{"formula": "Sn2RuLa5", "sg": "Pbam, no. 55", "xc": "PBEsol", "D(E) averaged from about 0.4 eV below to about 0.4 eV above EF [states/eV per atom]": 0.901, "G_VRH [GPa]": 23.76, "polycrystalline Young's modulus (Hill) [GPa]": 61.99, "VRH Poisson's ratio": 0.304, "polycrystalline longitudinal sound velocity [km s⁻¹]": 3.451, "transverse elastic wave velocity in the polycrystal [km s⁻¹]": 1.830}
{"formula": "SnPtTi6", "sg": "Pm-3, no. 200", "case": "neutral vacancy on the platinum sublattice (V_Pt), 32-atom host supercell", "xc": "PBEsol", "D(E) averaged from about 0.4 eV below to about 0.4 eV above EF [states/eV per atom]": 1.227}
{"formula": "Rh2MgSi", "sg": "P4/mmm, no. 123", "case": "indium at the magnesium position (In_Mg), 1 out of 8", "xc": "PBEsol", "D(E) averaged from about 0.4 eV below to about 0.4 eV above EF [states/eV per atom]": 0.310}
{"formula": "Al7Ag2Ca3", "sg": "R-3m, no. 166", "case": "cadmium at the silver position (Cd_Ag), 1 out of 8", "xc": "HISS", "D(E) averaged from about 0.4 eV below to about 0.4 eV above EF [states/eV per atom]": 0.303}
{"formula": "Ni5PtFe2", "sg": "R3m, no. 160", "xc": "r2SCAN", "D(E) averaged from about 0.4 eV below to about 0.4 eV above EF [states/eV per atom]": 0.970, "spin polarization around the Fermi energy [%]": -69.98, "maximum spin magnetic moment on a single atom [μB]": 3.037}
{"formula": "HfWSi", "sg": "Pnma", "case": "Nb substituting for Hf, 1 in 8", "xc": "PBEsol", "D(E) averaged from about 0.4 eV below to about 0.4 eV above EF [states/eV per atom]": 0.438}
{"formula": "Ga3ZnRh4La2", "sg": "P-4m2, no. 115", "case": "neutral vacancy on the gallium sublattice (V_Ga) (5-fold site), 30-atom host supercell", "xc": "r2SCAN", "D(E) averaged from about 0.4 eV below to about 0.4 eV above EF [states/eV per atom]": 0.452}
{"formula": "Ti5Si3O", "sg": "P63/mcm, no. 193", "xc": "OFR2", "D(E) averaged from about 0.4 eV below to about 0.4 eV above EF [states/eV per atom]": 0.533}
{"formula": "infinite-layer SrCuO2", "sg": "P4/mmm", "case": "Pb substituting for Sr, 1 in 8", "xc": "LDA", "D(E) averaged from about 0.4 eV below to about 0.4 eV above EF [states/eV per atom]": 0.288}
{"formula": "Zr3InCN", "sg": "P-3m1", "case": "neutral Zr vacancy (next to 3 C), 36-atom cell", "xc": "r2SCAN", "D(E) averaged from about 0.4 eV below to about 0.4 eV above EF [states/eV per atom]": 0.417}
{"formula": "Sn3Ti5", "sg": "P63/mcm, no. 193", "case": "beryllium at the tin position (Be_Sn), 1 out of 12", "xc": "r2SCAN", "D(E) averaged from about 0.4 eV below to about 0.4 eV above EF [states/eV per atom]": 0.801}
{"formula": "PtV7", "sg": "I4/mmm, no. 139", "case": "niobium at the vanadium position (Nb_V) (next to 4 Pt and 10 V), 1 out of 28", "xc": "HISS", "D(E) averaged from about 0.4 eV below to about 0.4 eV above EF [states/eV per atom]": 0.552}
{"formula": "Ge3C2", "sg": "I-4m2", "case": "In substituting for Ge (site 1 of 4), 8.33% In", "xc": "GFN1-xTB (tight binding)", "D(E) averaged from about 0.4 eV below to about 0.4 eV above EF [states/eV per atom]": 0.100}
{"formula": "BiSnAu2", "sg": "P-6m2, no. 187", "case": "silicon at the bismuth position (Si_Bi), 1 out of 8", "xc": "HSE06", "D(E) averaged from about 0.4 eV below to about 0.4 eV above EF [states/eV per atom]": 0.370}
{"formula": "Nb2Ta3TiC3", "sg": "P3m1, no. 156", "case": "tungsten at the tantalum position (W_Ta) (site 1 of 3), 1 out of 12", "xc": "OFR2", "D(E) averaged from about 0.4 eV below to about 0.4 eV above EF [states/eV per atom]": 0.469}
{"formula": "NiAs-type CuSn", "sg": "P63/mmc, no. 194", "xc": "vdW-DF-C09", "D(E) averaged from about 0.4 eV below to about 0.4 eV above EF [states/eV per atom]": 0.333}